Calculated properties

r²SCAN run on Cu2CdSnSe2S2 [Fmm2], neutral Cu vacancy, Cu-rich finished: E_f = 0.47 eV
r²SCAN run on BaCuSiTe3 [Pc], neutral Te vacancy, Te-rich finished: E_f = 1.74 eV
r²SCAN run on CaGe4O9 [P321], neutral O vacancy, O-rich finished: E_f = 2.83 eV
r2SCAN+rVV10 run on CuAlGeTe4 [I-4], neutral Te vacancy, Te-rich finished: E_f = 2.06 eV
r²SCAN run on Zr2N [P42/mnm], neutral N vacancy, N-rich finished: E_f = 4.28 eV
r2SCAN+rVV10 run on AgCuZnGeTe4 [I-4], neutral Zn vacancy, Zn-rich finished: E_f = 1.31 eV
r²SCAN run on Ba2CdAs2 [Cmc21], neutral Cd vacancy, Cd-rich finished: E_f = 2.12 eV
r2SCAN+U run on 6H-SrMnO3, neutral O vacancy, O-rich finished: E_f = 2.34 eV
r²SCAN run on monteponite (CdO), neutral Cd vacancy, Cd-rich finished: E_f = 4.45 eV
r²SCAN run on ZrAu4 [Pnma], neutral Zr vacancy, Zr-rich finished: E_f = 3.06 eV
r2SCAN+U run on Pb2Mn2CrO9 [P-1], neutral O vacancy, O-rich finished: E_f = 2.06 eV
r2SCAN+rVV10 run on Au2InGa [P21/m], neutral Ga vacancy, Ga-rich finished: E_f = 0.85 eV
r2SCAN+U run on Ca2NiWO6 [P21/c], neutral W vacancy, W-rich finished: E_f = 14.17 eV
r²SCAN run on YCu2O4 [C2/c], neutral O vacancy, O-rich finished: E_f = 2.58 eV
r²SCAN run on Lu4Hf3O12 [P-1], neutral O vacancy, O-rich finished: E_f = 6.78 eV
r²SCAN run on hexagonal Li2O2 [P63/mmc], neutral Li vacancy, Li-rich finished: E_f = 3.79 eV
r2SCAN+rVV10 run on Rb2Hg3Te4 [Pbcn], neutral Hg vacancy, Hg-rich finished: E_f = 1.35 eV
r²SCAN run on φ-Mn3Al10, neutral Mn vacancy, Mn-rich finished: E_f = 1.43 eV
r²SCAN run on Ag2BeSiS4 [I-4], neutral S vacancy, S-rich finished: E_f = 2.54 eV
r2SCAN+U run on NaGdTi2O6 [Pmn21], neutral Ti vacancy, Ti-rich finished: E_f = 13.66 eV
r²SCAN run on K3BaNb4O12 [Im-3m], neutral O vacancy, O-rich finished: E_f = 5.98 eV
r²SCAN run on Gd2AuGe [Amm2], neutral Au vacancy, Au-rich finished: E_f = 1.98 eV
HSE06 run on Ca2Ti3O8 [C2/m], neutral O vacancy, O-rich finished: E_f = 5.88 eV
r²SCAN run on chalcopyrite ZnSiSb2, neutral Zn vacancy, Zn-rich finished: E_f = 1.44 eV
r²SCAN run on Li2Pt3Si [R-3m], neutral Pt vacancy, Pt-rich finished: E_f = 1.98 eV
r²SCAN run on LiSrN [P42/mmc], neutral N vacancy, N-rich finished: E_f = 2.05 eV
r2SCAN+rVV10 run on Ag2In2TeSe3 [C2], neutral Ag vacancy, Ag-rich finished: E_f = 0.57 eV
r²SCAN run on La2Be2GeO7 [P-421m], neutral Be vacancy, Be-rich finished: E_f = 7.86 eV
r2SCAN+rVV10 run on Hg2Cd3SeS4 [Cm], neutral Cd vacancy, Cd-rich finished: E_f = 3.28 eV
r²SCAN run on PbCuAsO4 [P-1], neutral O vacancy, O-rich finished: E_f = 2.42 eV
r²SCAN run on M-GdNbO4, neutral Nb vacancy, Nb-rich finished: E_f = 13.77 eV
r²SCAN run on ZnTiN2 [R-3m], neutral N vacancy, N-rich finished: E_f = 1.69 eV